Calculated properties

Within HSE06+D3, BiSbTe3 (C2/m) is found to have a calculated smallest valence-to-conduction band gap at the same k-point of 0.649 eV. ZrTiS6 (P-1) was studied in rVV10, where its calculated smallest valence-to-conduction band gap at the same k-point equals 0.761 eV. Mg₂Pb₅Se₂Te₅ (R3m) was studied in r2SCAN, where its calculated smallest valence-to-conduction band gap at the same k-point equals 0.932 eV. Cd₂MgS₂Se (I4mm) was studied in B3PW91, where its calculated smallest valence-to-conduction band gap at the same k-point equals 2.726 eV.